First-principles data

With PET-MAD-S 1.6+D3(BJ) (machine-learned potential), we obtain for carbon dioxide (P42/mnm) (at 1 GPa) a lowest zone-center optical phonon frequency (negative if imaginary) of 114.7 1/cm.
With r2SCAN meta-GGA, we obtain for Co2AgAl4 (R-3m) (no spin) a density of states N(E) averaged over approximately EF ± 0.4 eV of 0.645 states/eV per atom.
Calculations on MnRuBi3 (Cmmm) with DFT (PBEsol) yield a density of states N(E) averaged over approximately EF ± 0.2 eV of 0.585 states/eV per atom, a spin polarisation in the vicinity of the Fermi level of -5.06 % and a largest atomic spin magnetic moment of 3.666 μB.
With RPA@r2SCAN, we obtain for Mg3CrO6 (R3) a formation energy from the elements of -2.4 eV atom⁻¹.
Calculations on CrMoN2 (P4/mmm) (at 3 GPa) with DFT (PBEsol) yield a ΔV/V of -0.948 %.
Calculations on In3GaP2As2 (Cmm2) with GW (G0W0 from HSE06) yield a calculated energy gap of 1.2 eV.
When unstrained Ag2ZnSiS4 (Pc) is measured, the optical gap is 3.28 eV. With SCAN0, we obtain for wurtz-kesterite Ag2ZnSiS4 (-1.5% uniaxial strain parallel to [010]) a calculated energy gap of 3.9 eV.
With OFR2, we obtain for CrMoIr2 (P2/m) a formation energy from the elements of -0.2 eV atom⁻¹.
With HISS+SOC, we obtain for Pb3Cd2S5 (I4/mmm) (-0.75% biaxial strain in the (100) plane) an effective mass of electrons of 0.22 m_e.
Calculations on Rb2CuRhF6 (Fm-3m) with M08-SO yield a calculated smallest valence-to-conduction band gap at the same k-point of 6.561 eV.
With HSE06 hybrid DFT, we obtain for Ga2AlB2P5 (R3m) (+2% uniaxial strain along [0001], other dimensions held) a calculated energy gap of 1.4 eV.
Calculations on 1T-PdSe2 (P-3m1) with AM05 yield a density of states N(E) averaged over approximately EF ± 0.2 eV of 0.413 states/eV per atom and a Fermi-surface average of vF of 5.967 10⁵ m/s.
With r2SCAN meta-GGA, we obtain for YAl3O6 (R-3) an incompressibility of 189 GPa.
Calculations on SrAg2S2 (P-3m1) with RPA@r2SCAN yield a formation energy from the elements of -1.1 eV atom⁻¹.
Calculations on WInO4 (P-3m1) with HSE06+BSE yield an electron–hole binding energy of the lowest direct excitonic state of 1.424 eV and a refractive index n at 589 nm with electron-hole interaction of 1.971.
With HSE06 hybrid DFT, we obtain for Cs2PbZn2S4 (C2/m) (biaxial ε∥ = +0.8%, (001) plane) a calculated energy gap of 2.3 eV.